amorphous indium gallium zinc oxide with an atomic ratio of In:Ga:Zn = 5:1:3, Zn atom (bonded to 4 O; 3.45 Å from the defect) at an O vacancy holding two H (charge 0; as two H on metals; the missing O was bonded to 2 In, 1 Ga and 1 Zn; nearest metals Zn at 2.1 Å, Ga at 2.1 Å, In at 2.2 Å, In at 2.3 Å and In at 3.4 Å) by LAK on r²SCAN geometries (remark: such values missed their lab check; a learned potential made the glass) => quadrupole coupling C_Q of ⁶⁷Zn 26.3 MHz
the reaction CH3CHI* → CH2CHI* + H* on Cu(111) by harmonic transition-state theory on optB88-vdW//rev-vdW-DF2 (remark: the same calculation in rev-vdW-DF2 missed its lab check on barriers; only an estimate, as no saddle converged; further bonds break past the saddle) => log10 of the forward rate constant in s⁻¹ (200 °C) -1.3, log10 of the forward rate constant in s⁻¹ (300 °C) 1.2, log10 of the forward rate constant in s⁻¹ (400 °C) 2.9, log10 of the backward rate constant in s⁻¹ (300 °C, per site at unit coverages) 5.0
amorphous HfO2 on amorphous SiO2, Hf atom (bonded to 6 O at 1.97 to 2.73 Å; 2.1 Å from the defect's centre; 4.8 Å into the amorphous HfO2 from the other interface) at an O vacancy (charge +1; spin moment 1 μB; 5.5 Å into the amorphous HfO2 from the interface) in a stack by HSE (remark: one small model of the interface) => intrinsic-atomic-orbital (IAO) charge of Hf (ground state) 1.38 e
strontium difluoride (Fm-3m, cubic), fluorite structure, uniaxial tension along [100], all other stress components relaxed by r²SCAN => strain energy (at 1% tensile strain) 0.5 meV/atom, strain energy (at 2.5% tensile strain) 3.1 meV/atom, strain energy (at 5% tensile strain) 12.4 meV/atom, strain energy (at 7.5% tensile strain) 27.7 meV/atom, strain energy (at 10% tensile strain) 48.9 meV/atom, strain energy (at 12.5% tensile strain) 75.9 meV/atom
SiHCl3 adsorbed on Si-terminated IrSi(011) (axes b < a < c) precovered with 3.8 PF3 per nm², slab cell with a surface area of 1.57 nm² by rev-vdW-DF2 (remark: this method missed its lab check on clean surfaces) => adsorption energy (negative if bound) -0.34 eV, change in adsorption energy from the clean surface (positive if weaker) 0.13 eV
LaF3(0001), ligand transfer F* + HBr → Br* + HF, which hands Br to a top La atom (originally bonded to 9 F), 1.33 nm² slab cell by HSE06-D3(BJ)//r²SCAN+rVV10 (remark: not checked against measurements) => adsorption energy before reaction (negative if bound) -0.53 eV, reaction energy (from the separated reactants to the separated products) -0.43 eV, reaction energy (from the separated reactants to the adsorbed products, before desorption) -0.90 eV, desorption energy of the gaseous product 0.47 eV
p(2×2) asymmetric-dimer reconstruction of clean Ge(100), Si atom (in Cl3Si; bonded to 3 Cl, and to Ge of the surface; one of 2 alike) of the adsorbed product of the step Si2Cl6 → SiCl3* + SiCl3* (SiCl3 = trichlorosilyl), θ = 0.78 nm⁻² by PBEsol ΔSCF on r²SCAN+rVV10 geometries (remark: not checked against measurements; the product may have lower forms) => core-level Si 2p3/2 binding-energy shift (relative to Si bonded to 3 Cl and Si in gaseous Si2Cl6) -2.28 eV
fluorinated bixbyite Y2O3(111) surface (3.1 bridging F/nm²), surface Y atom (bonded to 4 O and 2 F, and to Cl of the adsorbate; 0.9 Å below the adsorbate-free surface's top heavy atom) beside reacted SiMe3Cl (split into C3H9Si (on O) and Cl (on Y)), θ = 0.52 nm⁻² by r²SCAN+rVV10 (remark: other products may be lower) => shortest bond length Y-O 2.11 Å, longest bond length Y-O 2.55 Å, shortest bond length Y-F 2.43 Å, longest bond length Y-F 2.48 Å, bond length Y-Cl (to the adsorbate) 2.90 Å
bare α-Al2O3(0001) slab, ordered monolayer of the carboxylic acid C7H5F9O2 (R-COOH → RCOO* + H*, R = 1H,1H,2H,2H-perfluorohexyl, H* on a surface anion), 2.56 molecules/nm², 1 per cell by optB88-vdW on rev-vdW-DF2 geometries (remark: this kind of calculation missed its lab check; such changes were mostly too negative; includes a rearrangement of the surface) => change in work function on coating (the step in the vacuum level, with no band bending) -0.64 eV
polar orthorhombic (Pca21) HfO2 with La on 6.25% of the cation sites and compensating vacancies on 1.56% of the O sites, (001) film at -1% biaxial strain, one quasi-random Hf30La2O63 cell, uniform polarization reversal with oxygen crossing the cation planes, through Pbcm by DFT-LDA (remark: the same calculation in r2SCAN+rVV10 missed its lab check; real films switch at far lower fields) => intrinsic coercive field from the path's steepest slope (forward) 19.3 MV/cm, intrinsic coercive field from the path's steepest slope (backward) 18.5 MV/cm
AlN(0001):NH2(0.75 ML)+NH3(0.25 ML) on top Al atoms, recoil ejection of NH3 from the surface, NH3 launched as a whole along the outward normal, its N having 1 bond to surface Al and lying 0.61 Å below the outermost atom, 1.00 nm² surface cell, T = 0 K by HSE06 on r²SCAN geometries (remark: not checked against measurements) => frozen-atom removal energy (to take neutral NH3 far away with every atom frozen) 2.27 eV
an O vacancy with added N near the interface of amorphous SiO2 on amorphous InGaZnO4 (model 2), 0.5 Å into the amorphous InGaZnO4 from interface 2 by TASK (remark: one site in one model; a metastable level in HSE06; the glass itself may hold the carrier; includes a wider rearrangement of the stack; the same calculation in HSE06 missed its lab check) => transition level above valence band of amorphous InGaZnO4 (+4/+3) 0.02 eV
TiN(100) (clean surface), surface N atom (bonded to 5 Ti, and to Zn of the adsorbate; level with the adsorbate-free surface's top heavy atom) beside intact adsorbed ZnMe2, θ = 0.86 nm⁻² by RPBE ΔSCF on r²SCAN+rVV10 geometries (remark: its lab check passed, but had no case like this) => core-level N 1s binding energy (from the Fermi level, calibrated to one measured line) 397.09 eV, core-level N 1s binding-energy shift (relative to the substrate's own line) -0.13 eV
hydroxylated hexagonal La2O3(0001), with 10.0 OH per nm², Cl atom (bonded to Hf; accepting an H bond from O) of intact adsorbed HfCl4, coverage 0.83 per nm² by HSE06 ΔSCF on r²SCAN+rVV10 geometries (remark: its lab check passed, but had no case like this; one of several forms of this termination; the surface is metastable, as it has a lower form; a bond of the surface opens; a little less sure, as it converged slowly) => core-level Cl 2p3/2 binding energy (from the vacuum level of the adsorbate-free surface, calibrated to one measured line) 202.33 eV
4H-carborundum, vacancy-Cl pair (Vac_Si–Cl_C), most stable configuration of each charge state by HSE (remark: the spin is unsure; not checked against measurements) => change in formation energy at a hydrostatic volume change of -1.5% (charge +1, Fermi level at the valence band top) 158 meV, change in formation energy at a hydrostatic volume change of +1.5% (charge +1, Fermi level at the valence band top) -168 meV, change in formation energy at -2% biaxial strain in the (001) plane (charge +1, Fermi level at the valence band top) 404 meV, change in formation energy at +2% biaxial strain in the (001) plane (charge +1, Fermi level at the valence band top) -345 meV, change in formation energy at -1% strain under uniaxial stress along [100] in the most favourable orientation (charge +1, Fermi level at the valence band top) 130 meV, change in formation energy at +1% strain under uniaxial stress along [100] in the most favourable orientation (charge +1, Fermi level at the valence band top) -64 meV
Nb (Im-3m), Pd migration by the vacancy mechanism, path: the lowest for long-range travel, on Nb's site, paired with a vacancy of Nb by GGA-PBEsol (remark: an unconfirmed saddle; this method missed its lab check) => migration volume (positive if pressure raises the barrier) 1.0 Å³